formula & case & functional & remark & result \\
\hline
a free-standing (100) film of 6 cation layers cut from polar orthorhombic (Pca21) HfO2 & polar axis c, with 1 × (O replaced by NH) on each face per 25 Å² cell & r2SCAN on r2SCAN+rVV10 geometries & not checked against measurements & surface energy (mean of both faces, relative to the crystal and free NH3 and H2O at 0 K) 2.37 J/m2; energy relative to the bulk monoclinic (P21/c) phase and free NH3 and H2O at 0 K 684.9 meV per cation; energy of the crystal that it was cut from relative to the bulk monoclinic (P21/c) phase 61.7 meV per cation; energy change from the bare film (per O replaced by NH, taking up NH3 and giving off H2O, negative if favorable) 1.056 eV \\
slab model of the monoclinic Hf₀.₅Zr₀.₅O₂ (110) surface (P21/c, free-standing, 8 cation layers) & alternating Hf and Zr planes, 1 O replaced by NH per 38 Å² cell on each surface & HSE06 on r2SCAN+rVV10 geometries & not checked against measurements & surface energy (mean of both faces, relative to the crystal and free NH3 and H2O at 0 K) 1.91 J/m2; energy relative to the bulk monoclinic (P21/c) phase and free NH3 and H2O at 0 K 569.2 meV per cation; energy of the crystal that it was cut from relative to the bulk monoclinic (P21/c) phase 0.1 meV per cation; energy change from the bare film (per O replaced by NH, taking up NH3 and giving off H2O, negative if favorable) 1.122 eV \\
a free-standing (111) film of 8 cation layers cut from monoclinic (P21/c) ZrO2 & with 4 H2O taken up on each face per 49 Å² cell & r2SCAN+rVV10 & this method missed its lab check & surface energy (mean of both faces, relative to the crystal and free H2O at 0 K) -0.16 J/m2; energy change from the bare film (per H2O taken up, negative if favorable) -1.333 eV \\